DFT results

MgCd4Te5 (I-4m2) was studied in r²SCAN+rVV10, where its basal-plane hole effective mass equals 0.63 m_0 and its hole mass parallel to the c-axis equals 0.83 m_0.
Within r2SCAN meta-GGA, In3Au2La (C2/m, no. 12) is found to have a theoretical energy band gap of 0.00 eV.
ZrCo2Cu (P4/mmm) was studied in r2SCAN meta-GGA, where its atomic volume equals 13.1 Å3/atom.
Within r²SCAN+rVV10, RbTl2TaCl8 (P2/m) is found to have a ΔHf of -1.59 eV atom⁻¹.
Within r2SCAN meta-GGA, Al4CdPd5 (P4/mmm, no. 123) is found to have a ΔHf of -0.83 eV atom⁻¹.
In3Au2Y3 (P-62m, no. 189) was studied in r2SCAN meta-GGA, where its bulk resistivity times mean free path along the axis where the product is largest equals 28.2 ×10⁻¹⁶ Ω m².
Rh2GaLi3O6 (C2/m, no. 12) was studied in r²SCAN shifted to the HSE06 gap, where its refractive index extrapolated to infinite wavelength equals 2.18, its optical permittivity ε_opt equals 4.74, its refractive index at a wavelength of 589 nm equals 2.24, its birefringence Δn at long wavelengths equals 0.197, its Δn(589 nm) equals 0.222 and its Abbe number equals 24.
Pd7Zn (I4/mmm) was studied in r2SCAN meta-GGA, where its real dielectric function ε1(633 nm) equals -14 and its imaginary dielectric function ε2(633 nm) equals 19.
Sc3HfGa4 (Pmma) was studied in r2SCAN meta-GGA, where its average partial charge on scandium by Bader partitioning equals 1.34 e, its average partial charge on hafnium by Bader partitioning equals 0.89 e and its average partial charge on gallium by Bader partitioning equals -1.22 e.
Within r2SCAN meta-GGA, zinc-blende boron monophosphide (F-43m, no. 216) is found to have an electron DOS effective mass of 1.4 m_0, an effective density of states in the conduction band at 300 K of 4e+19 per cm³, an energy offset of the second conduction band from the first of 0.39 eV, an effective mass of a hole (m*h) of 0.35 m_0, a valence-band density-of-states effective mass of 1.2 m_0 and an effective valence band density of states (300 K) of 3.3e+19 per cm³.
Within r²SCAN+rVV10, C17H18FeO (P1, no. 1) is found to have an electron effective mass along a direction 4° from [100] of 8.4 m_0 and an electron effective mass at 17° from the normal to the ac plane of 45 m_0.
Within r²SCAN+rVV10, NbK3Te2S2 (Fmm2, no. 42) is found to have an effective mass of electrons along the crystallographic b axis of 0.66 m_0, an electron effective mass along a of 1.6 m_0 and an electron mass parallel to the c-axis of 2.3 m_0.